Simulation summary

orthorhombic lithium superoxide, neutral Va<sub>Li</sub> defect by DFT (r2SCAN) → energy of a vacancy of the least electronegative element 3.75 eV, change of the net moment by a vacancy 0.01 μB